Computed values

PET-MAD-S 1.6 (machine-learned potential) run on TaSnSe₂ (P6̄m2, No. 187) (remark: without LO-TO splitting) finished: maximum zone-center phonon frequency (no LO-TO splitting) = 258 cm-1
HSE06 run on ordered Hf₀.₅Zr₀.₅NbGe (I4mm, No. 107) finished: density of states within about 0.2 eV of the Fermi energy = 0.384 states/eV per atom
optB88-vdW run on YRh₃Al₂ (P6/mmm, No. 191) finished: formation enthalpy = -0.91 eV/atom
HSE06+D3 run on α-O (C2/m), at 3 GPa finished: largest local magnetic moment (spin contribution) = 0.831 Bohr magnetons
r²SCAN run on LaRuAs₂ (R3̄m, No. 166) finished: theoretical band gap = 0.00 eV
r²SCAN run on Cs₂ZrCl₆ (P3̄m1, No. 164) (remark: doubtful) finished: conduction-band effective mass = 2.72 m_e
PBEsol run on RuGe₂ (C2/m, No. 12), pressurized to 10 GPa finished: density of states within about 0.2 eV of the Fermi energy = 0.202 states/eV per atom
PBEsol+DMFT run on TiSi4C5 (I-4m2) finished: theoretical band gap = 0.93 eV
PBEsol run on ordered Sr₀.₅Ca₀.₅S₃ (P4̄, No. 81) finished: V/N = 20.3 Å^3/atom
LDA run on TiMoS₄ (R3m, No. 160), uniaxial strain ε = -1.6% along [11̄00] finished: density of states within about 0.2 eV of the Fermi energy = 0.280 states/eV per atom, E_strained − E_unstrained = 2.439 meV atom⁻¹, stress along the uniaxial loading direction (positive for tension) = -3.027 GPa
HSE06 run on ordered Sr₀.₅Ca₀.₅S (R3̄m, No. 166), +1% biaxial strain parallel to (101̄0) finished: theoretical band gap = 3.41 eV
r²SCAN run on CsCl (P6₃/mmc, No. 194) finished: unit-cell parameter a = 4.819 Å, unit-cell parameter c = 8.517 Å, mass density = 3.264 g/cm3, average nearest-neighbor distance = 3.503 Å, mean separation ⟨d⟩ between chlorine and its 6 closest neighbors = 3.503 Å [experiment: CsCl (Pm-3m): density = 3.97 g/cm³ (288 to 298 K)]
r²SCAN run on Ra₂AsI (R3̄m, No. 166) finished: static relative permittivity = 11.9
PET-OMat-S (machine-learned potential) run on ordered Ga₀.₅Al₁.₅NP (P3m1, No. 156) (remark: without LO-TO splitting) finished: maximum zone-center phonon frequency (no LO-TO splitting) = 675 cm-1
HSE06 run on TiCr₅ (C2/m, No. 12) finished: V/N = 11.8 Å^3/atom
PBEsol run on BaLi₂SiTe₃Se (Cm, No. 8) finished: formation enthalpy = -0.96 eV/atom